Simulation summary

Formula  Space group  Case  Method  Surface energy [J/m2]
Ca3SnSe4  P4/mmm  (112) surface  r²SCAN  0.47